formula & symmetry & functional & mean Bader effective charge QB of Rb [e] & mean Bader effective charge QB of Fe [e] & mean Bader effective charge QB of Pd [e] & mean Bader effective charge QB of Cl [e] \\
\hline
RbFe2PdCl8 & C2/m, monoclinic & r2SCAN+U+rVV10 & 0.90 & 1.58 & 0.61 & -0.58 \\